{"formula": "B2 CoAl", "sg": "Pm-3m", "case": "+1.2% shear, axes [110] and [001]", "xc": "MEAM (force field)", "remark": "without LO-TO splitting", "highest zone-center phonon frequency [cm-1]": 312}
{"formula": "Li2AcBSe4", "sg": "I-42m", "xc": "PET-OMat-S+D3(BJ) (machine-learned potential)", "formation energy [eV/atom]": -1.16}
{"formula": "Ag4Ni", "sg": "C2/m", "xc": "EAM (force field)", "highest zone-centre vibration of the computed cell [cm⁻¹]": 212.9}
{"formula": "ZnGePAs", "sg": "Cc", "xc": "mTASK", "mean electron effective mass [m_e]": 0.23}
{"formula": "SrPdZnGa2", "sg": "I-4m2", "xc": "r2SCAN", "resistivity times mean free path, ρλ (along c) [10⁻¹⁶ Ω m²]": 16.09}
{"formula": "ordered In0.4Al0.6N", "sg": "I-4m2", "xc": "TM", "volume [Å³/atom]": 12.3}
{"formula": "Li2AlIrO4", "sg": "P2/m", "xc": "HSE06", "formation energy [eV/atom]": -1.98}
{"formula": "Mg2Ni", "sg": "C2/m", "xc": "r2SCAN", "lattice constant a [Å]": 4.349, "lattice constant b [Å]": 4.344, "lattice constant c [Å]": 5.641, "density [g/cm³]": 3.622, "mean distance to the nearest neighbour [Å]": 2.622, "mean distance from Ni to its 8 nearest neighbours [Å]": 2.623, "measured": "Mg2Ni (Mg2Ni type, P6222): density = 3.46 g/cm³"}
{"formula": "Sr3AsBr3", "sg": "Pm-3m", "case": "lattice parameters set to Sr3SbBr3 values", "xc": "SG4", "remark": "without LO-TO splitting", "highest zone-center phonon frequency [cm-1]": 125}
{"formula": "MgMn2Se2Te", "sg": "Imm2", "xc": "PBEsol+SOC", "remark": "not the ground state", "largest spin moment on one atom [μB]": 4.341, "largest orbital moment on one atom, in size [μB]": 0.014}
{"formula": "ordered W0.75Mo0.25C", "sg": "Amm2", "xc": "PET-MAD-S 1.6 (machine-learned potential)", "remark": "without LO-TO splitting", "highest zone-center phonon frequency [cm-1]": 732}
{"formula": "TaAl5", "sg": "Amm2", "xc": "r2SCAN", "density [g/cm³]": 5.437, "mean distance to the nearest neighbour [Å]": 2.796, "lattice constant a [Å]": 4.692, "lattice constant b [Å]": 2.823, "lattice constant c [Å]": 14.57, "mean distance from the Ta site to its 12 nearest neighbours [Å]": 2.832}
{"formula": "RaInO6I", "sg": "P312", "xc": "HSE06", "calculated band gap [eV]": 4.02}
{"formula": "Cd2HfO4", "sg": "C2/m", "case": "(001) in-plane biaxial strain of +1.5%", "xc": "PBEsol", "remark": "without LO-TO splitting", "highest zone-center phonon frequency [cm-1]": 663}
{"formula": "Ca2MgPd2", "sg": "Immm", "xc": "SevenNet-0 (machine-learned potential)", "volume [Å³/atom]": 23.1}
{"formula": "YZr2Al", "sg": "P4/mmm", "xc": "MS2", "remark": "doubtful", "mean Fermi velocity [10⁵ m/s]": 2.307}
{"formula": "CdBeSSe", "sg": "P3m1", "xc": "HISS", "calculated band gap [eV]": 2.29}
{"formula": "ordered BaZn0.5Cd1.5AlSi", "sg": "C2", "xc": "HISS+SOC", "density of states within about 0.4 eV of the Fermi level [states/eV per atom]": 0.241}
{"formula": "RbK4CuO2S", "sg": "P4/mmm", "xc": "MACE-MPA-0 (machine-learned potential)", "remark": "without LO-TO splitting", "highest zone-center phonon frequency [cm-1]": 624}
{"formula": "In2GaAlN4", "sg": "P-42m", "case": "-3% biaxial strain in the (001) plane, other dimensions held", "xc": "r2SCAN", "mean distance to the nearest neighbour [Å]": 1.940, "shortest distance from Al to its first shell of neighbours [Å]": 1.873, "longest distance from Al to its first shell of neighbours [Å]": 1.873}
{"formula": "Au2CuSn", "sg": "R3m", "xc": "HSE06", "calculated band gap [eV]": 0.00}
{"formula": "CaSbO2Cl", "sg": "P21/m", "xc": "SevenNet-0 (machine-learned potential)", "volume [Å³/atom]": 19.7}
{"formula": "K2SbBr5", "sg": "C2", "xc": "r2SCAN", "mean electronic relative permittivity": 2.926, "long-wavelength refractive index (mean over directions)": 1.711}
{"formula": "ordered Mg0.25Cd0.75Se0.25Te0.75", "sg": "P3m1", "xc": "PBEsol", "hole mass (harmonic mean over directions) [m_e]": 0.223, "shear modulus (Hill average) [GPa]": 12.98, "Young's modulus (Hill average) [GPa]": 35.27, "elastic constant C11 [GPa]": 60.16, "elastic constant C12 [GPa]": 34.67}